r²SCAN+rVV10 with independent particles and HSE06's gap, where absorption reaches 1 per μm predicts that K3Cu3Sb2 (R-3m) has a photon energy at which absorption reaches 1 per μm of 1.83 eV.

r²SCAN+rVV10 with independent particles and HSE06's gap, where absorption reaches 1 per μm gives Ag<sub>3</sub>CsTe<sub>2</sub> (C2/m) a photon energy at which absorption reaches 1 per μm of 1.33 eV.

r²SCAN+rVV10 with independent particles and HSE06's gap, where absorption reaches 1 per μm predicts that NaCl-type BaO (gap: HSE06, wavelength: 589, thickness: 500) has a photon energy at which absorption reaches 1 per μm of 3.54 eV.

r²SCAN+rVV10 with independent particles and HSE06's gap, where absorption reaches 1 per μm gives Hg3SnF6 (P-1) (remark: by direct transitions alone, 0.55 eV above the indirect gap) a photon energy at which absorption reaches 1 per μm of 2.82 eV.

r²SCAN with independent particles and HSE06's gap, where absorption reaches 1 per μm gives CdCa<sub>4</sub>O<sub>5</sub> (P4/nmm) (remark: by direct transitions alone, 0.56 eV above the indirect gap) a photon energy at which absorption reaches 1 per μm of 3.43 eV.

r²SCAN with independent particles and HSE06's gap, where absorption reaches 1 per μm gives Mo<sub>3</sub>Al<sub>4</sub>Zn<sub>4</sub>O<sub>16</sub> (P6<sub>3</sub>mc) a photon energy at which absorption reaches 1 per μm of 3.14 eV.

r²SCAN+rVV10 with independent particles and HSE06's gap, where absorption reaches 1 per μm gives SnOF<sub>2</sub> (C2/c) (remark: by direct transitions alone, 0.39 eV above the indirect gap) a photon energy at which absorption reaches 1 per μm of 4.04 eV.

r²SCAN+rVV10 with independent particles and HSE06's gap, where absorption reaches 1 per μm gives In<sub>2</sub>LiPS<sub>2</sub> (I-4m2) a photon energy at which absorption reaches 1 per μm of 2.22 eV.

r²SCAN+rVV10 with independent particles and HSE06's gap, where absorption reaches 1 per μm gives SnNa<sub>2</sub>O<sub>2</sub> (P2<sub>1</sub>2<sub>1</sub>2<sub>1</sub>) (remark: by direct transitions alone, 0.05 eV above the indirect gap) a photon energy at which absorption reaches 1 per μm of 3.23 eV.

r²SCAN with independent particles and HSE06's gap, where absorption reaches 1 per μm predicts that K<sub>2</sub>CdSe<sub>2</sub>O<sub>6</sub> (R-3m) (remark: by direct transitions alone, 0.21 eV above the indirect gap) has a photon energy at which absorption reaches 1 per μm of 5.68 eV.

r²SCAN with independent particles and HSE06's gap, where absorption reaches 1 per μm predicts that NaMg4AlP4 (P-3m1) (gap: HSE06, wavelength: 589, thickness: 500) (remark: 1.22 eV above the gap) has a photon energy at which absorption reaches 1 per μm of 2.41 eV.

r²SCAN with independent particles and HSE06's gap, where absorption reaches 1 per μm predicts that Ca<sub>4</sub>AsCl<sub>5</sub> (Cmmm) (remark: by direct transitions alone, 0.20 eV above the indirect gap) has a photon energy at which absorption reaches 1 per μm of 2.99 eV.